DFT results

Calculations on O_i at the asymmetric 86° GB (8 -9 1 5)/(4 -3 -1 -15), hcp Ru (stability rank 120 (of 143 sites, from the most stable down) by ML interatomic potential, 0.97 solute atoms per nm² of area) with r2SCAN (remark: not checked against measurements; the solute changed the boundary's structure) yield a segregation energy from its most stable site in bulk Ru (negative if bound) of -0.58 eV.